First-principles data

[PBEsol on HSE06 geometries] α-quartz GeO2 (P3121), Al on Ge's site next to Hf on Ge's site, charge 0, spin 1/2, about C1 symmetry, nucleus: Ge with 4 O at 1.73 to 1.75 Å, 3.62 Å from the atom with the most spin (remark: HSE06, which gave the structure, may spread the hole too far; the sign means little, as η is near 1): ⁷³Ge quadrupolar coupling constant = 10.4 MHz